H4MgCdO4, sheet, +2% biaxial strain in its plane; r²SCAN; out-of-plane distance between the outermost atoms 4.052 angstrom; shortest center-to-vertex distance in the O coordination polyhedron 0.962 angstrom; distance from O to its farthest first-shell neighbor 0.962 angstrom
BrS₃, two-dimensional crystal; PBE (remark: doubtful); out-of-plane distance between the outermost atoms 5.863 angstrom; unit cell dimension a 11.00 angstrom; unit-cell parameter b 13.76 angstrom
indium gallium bismuth sulfide In₂GaBi₃S₉, two-dimensional crystal; PBEsol; out-of-plane distance between the outermost atoms 6.252 angstrom; unit cell dimension a 6.647 angstrom; Bi-site bond length averaged over the 6 nearest neighbours 2.808 angstrom
CaH₂O₂, two-dimensional crystal, +0.75% in-plane biaxial strain; PBE; out-of-plane distance between the outermost atoms 4.198 angstrom; shortest center-to-vertex distance in the O coordination polyhedron 0.969 angstrom; distance from O to its farthest first-shell neighbor 0.969 angstrom